First-principles data

- amorphous Al2O3 with 7.2 OH per nm², reaction O-[C3H9Si]* + WCl5 → O-WCl4* + [C3H9Si]Cl at a full inhibitor layer of (dimethylamino)trimethylsilane (bound by SiMe3(NMe2) + H* → SiC3H9* + C2H7N; 2.7 per nm²), 1.11 nm² cell, gas at 10 Pa: transition-state theory on HSE06-D3(BJ)//r2SCAN+rVV10 (remark: not checked against measurements; one patch of a glass that a learned potential made; the slab has a lower form; with estimated vibrations) log k (base 10, k in s⁻¹) for the surface reaction from the adsorbed state at 400 °C 1.6
- amorphous HfO2 with 6.7 OH/nm², reaction O-H* + HfCp2Cl2 → O-Hf(C5H5)Cl2* + CpH (HfCp2Cl2 = dichlorobis(cyclopentadienyl)hafnium) at a full inhibitor layer of aniline (bound by aniline + OH* → C6H6N* + H2O; 4.2 per nm²), less one molecule per cell,, 1.19 nm² cell, gas at 10 Pa: transition-state theory on optB88-vdW//r2SCAN+rVV10 (remark: not checked against measurements; from a constrained structure, not a true saddle; one patch of a glass that a learned potential made; with estimated vibrations) log k (base 10, k in s⁻¹) for the surface reaction from the adsorbed state at 250 °C -11.2
- β-Si3N4(0001) with 6.0 OH/nm² and 6.0 NH/nm², reaction O-H* + Ru(tmm)(CO)3 → O-Ru(CO)3(tmm·H)* (Ru(tmm)(CO)3 = tricarbonyl(trimethylenemethane)ruthenium) at a full inhibitor layer of bis(dimethylamino)dimethylsilane (bound by SiMe2(NMe2)2 + H* → SiC4H12N* + C2H7N; 2.0 per nm²), 1.50 nm² cell, gas at 10 Pa: transition-state theory on rev-vdW-DF2//r2SCAN+rVV10 (remark: not checked against measurements; a structure isn't fully relaxed; from a constrained structure, not a true saddle; the slab has a lower form; with estimated vibrations) log k (base 10, k in s⁻¹) for the surface reaction from the adsorbed state at 250 °C -26.9
- amorphous SiO2 with 4.1 OH/nm², reaction [C2H3O2]* + Ru(EtCp)(NC4H4) → EtCp* + [C2H3O2]Ru(NC4H4) (Ru(EtCp)(NC4H4) = (ethylcyclopentadienyl)(pyrrolyl)ruthenium) at a full inhibitor layer of acetic acid (bound by AcOH + OH* → C2H3O2* + H2O; 3.4 per nm²), 1.45 nm² cell, gas at 10 Pa: transition-state theory on rev-vdW-DF2//r2SCAN+rVV10 (remark: not checked against measurements; a higher saddle may lie on the way; from a constrained structure, not a true saddle; one patch of a glass that a learned potential made; the slab has a lower form; with estimated vibrations) log k (base 10, k in s⁻¹) for the surface reaction from the adsorbed state at 250 °C -13.4
- clean Ru(0001) surface, reaction [C2H3N3]* + Ru(tmm)(CO)3 → [C2H3N3]Ru(tmm)(CO)2* + CO (Ru(tmm)(CO)3 = tricarbonyl(trimethylenemethane)ruthenium) at a full inhibitor layer of 1,2,4-triazole (bound by triazole → C2H3N3*; 3.8 per nm²), 1.57 nm² cell, gas at 10 Pa: transition-state theory on rev-vdW-DF2//r2SCAN+rVV10 (remark: not checked against measurements; from a constrained structure, not a true saddle; with estimated vibrations) log k (base 10, k in s⁻¹) for the surface reaction from the adsorbed state at 250 °C -3.5
- clean TiN(100) surface, reaction [C6H6N]* + MoCl5 → Cl* + [C6H6N]MoCl4 at a full inhibitor layer of aniline (bound by aniline → C6H6N* + ½ H2; 4.5 per nm²), 1.78 nm² cell, gas at 10 Pa: transition-state theory on rev-vdW-DF2//r2SCAN+rVV10 (remark: not checked against measurements; from a constrained structure, not a true saddle; its electronic state is in doubt; other bonds change too; the adsorbed precursor is ionized, so this holds only at about one per cell; the top may be a constrained point on the way into the layer; with estimated vibrations) log k (base 10, k in s⁻¹) for the surface reaction from the adsorbed state at 400 °C -4.0
- clean W(110) surface, reaction [C4H7O]* + Hf(NEtMe)4 → NEtMe* + [C4H7O]Hf(NEtMe)3* (Hf(NEtMe)4 = tetrakis(ethylmethylamido)hafnium) at a full inhibitor layer of butanal (bound by butanal → C4H7O* + ½ H2; 4.0 per nm²), less one molecule per cell,, 1.48 nm² cell, gas at 10 Pa: transition-state theory on optB88-vdW//r2SCAN+rVV10 (remark: not checked against measurements; from a constrained structure, not a true saddle; with estimated vibrations) log k (base 10, k in s⁻¹) for the surface reaction from the adsorbed state at 250 °C -13.8